Computed values

CoEr4Mg (F-43m) | DFT (PBE) | lattice constant a: 13.41 Å
ordered Sn0.5Ge0.5Se2 (P-3m1), -2.4% [0001] uniaxial strain | r2SCAN+D3(BJ) | lattice constant a: 3.721 Å | lattice constant c: 12.05 Å | density: 5.830 g/cm³ | mean distance to the nearest neighbour: 2.638 Å | shortest distance from Sn to its first shell of neighbours: 2.682 Å | longest distance from Sn to its first shell of neighbours: 2.682 Å
SnZrHfSe6 (P3m1), +2% (0001) biaxial strain | PBE+D3(BJ) | lattice constant a: 3.838 Å | lattice constant c: 18.00 Å | density: 6.234 g/cm³ | mean distance to the nearest neighbour: 2.709 Å | shortest distance from Hf to its first shell of neighbours: 2.692 Å | longest distance from Hf to its first shell of neighbours: 2.693 Å
Sn8Mn3Tb3 (Immm) | DFT (PBE) | lattice constant a: 4.443 Å | lattice constant b: 11.49 Å | lattice constant c: 13.17 Å
CaHBr, isolated sheet | DFT (PBEsol) | lattice constant a: 3.772 Å | height between the outermost atoms: 5.246 Å
GaIn2AlO6 (R3) | DFT (PBEsol) | lattice constant a: 5.209 Å | lattice constant c: 13.59 Å | density: 6.588 g/cm³ | mean distance to the nearest neighbour: 1.958 Å
Mn2Na7Sb5 (P21/m) | DFT (PBE) | lattice constant a: 7.232 Å | lattice constant b: 14.05 Å | lattice constant c: 8.234 Å | β of the conventional cell: 115.6 °
TiZrSr2O6 (Pmm2), P = 2 GPa | r2SCAN meta-GGA | lattice constant a: 4.028 Å | lattice constant b: 7.974 Å | lattice constant c: 4.087 Å | density: 5.191 g/cm³ | mean distance to the nearest neighbour: 2.093 Å | shortest distance from Sr to its first shell of neighbours: 2.689 Å
ZnGaInO4 (R3m), -1.2% (0001) biaxial strain | DFT (PBEsol) | lattice constant a: 3.278 Å | lattice constant c: 26.10 Å | density: 6.440 g/cm³ | mean distance to the nearest neighbour: 1.980 Å | shortest distance from O to its first shell of neighbours: 1.892 Å | longest distance from O to its first shell of neighbours: 2.184 Å [experimental value: ZnGaInO4 (R-3m): density = 6.1 g/cm³ (single crystal, epitaxial film, X-ray reflectivity)]
rock salt ZrC (Fm-3m), P = 5 GPa | DFT (PBEsol) | lattice constant a: 4.640 Å | density: 6.863 g/cm³ | mean distance to the nearest neighbour: 2.320 Å | shortest distance from C to its first shell of neighbours: 2.320 Å | longest distance from C to its first shell of neighbours: 2.320 Å | change in volume: -2.011 % [experimental value: ZrC (cubic face-centered, Fm-3m) at ambient pressure: density = 6.6 g/cm³; ZrC (cubic, Fm-3m) at ambient pressure: a = 4.696 Å (298 K)]
Ge2Ga2Te5 (P-3m1), +0.8% (0001) biaxial strain | rev-vdW-DF2 | lattice constant a: 4.164 Å | lattice constant c: 16.36 Å | density: 6.238 g/cm³ | mean distance to the nearest neighbour: 2.852 Å | shortest distance from Ge to its first shell of neighbours: 2.911 Å | longest distance from Ge to its first shell of neighbours: 2.981 Å
Na3PBr6 (Fm-3m), P = 1 GPa | DFT (PBE) | lattice constant a: 10.65 Å | density: 3.181 g/cm³ | mean distance to the nearest neighbour: 2.813 Å | mean distance from the Na site to its first shell of neighbours: 3.572 Å